compound & space group & system & functional & D(E) averaged from about 0.4 eV below to about 0.4 eV above E$_F$ [states/eV per atom] \\
\hline
MoNiAl$_{10}$ & R$\bar{3}$, no. 148 & substitutional Co impurity at the Ni site, 1 out of 4 & DFT-r2SCAN & 0.471 \\